Computed values

Calculations on an unsupported (112) nanosheet comprising 8 cationic layers of t-HfO2 (P42/nmc) (orientation given for a 3.6 × 3.6 × 5.2 Å bulk cell, each surface carrying 4 adsorbed H2O per 36 Å²) with LDA on r2SCAN+rVV10 geometries (remark: not checked against measurements; it may have no barrier to the lower form; only metastable) yield a total energy referenced to the bulk monoclinic (P21/c) crystal and isolated H2O molecules at T = 0 K of -172.1 meV per cation.

Calculations on an unsupported (110) nanosheet comprising 4 cationic layers of t-Hf0.5Zr0.5O2 (P42/nmc) (Miller indices referred to a 3.6 × 3.6 × 5.2 Å cell, alternating Hf and Zr planes, 2 H2O adsorbed per 26 Å² cell on each surface) with r2SCAN+rVV10 (remark: not checked against measurements) yield a total energy referenced to the bulk monoclinic (P21/c) crystal and isolated H2O molecules at T = 0 K of -2.2 meV per cation and an E(parent bulk) − E(monoclinic P21/c bulk) of 94.9 meV per cation.

With PBEsol on r2SCAN+rVV10 geometries, we obtain for a free-standing (010) film of 6 cation layers cut from monoclinic (P21/c) ZrO2 (with 1 H2O taken up on each face per 27 Å² cell) (remark: not checked against measurements) a total energy referenced to the bulk monoclinic (P21/c) crystal and isolated H2O molecules at T = 0 K of 160.5 meV per cation.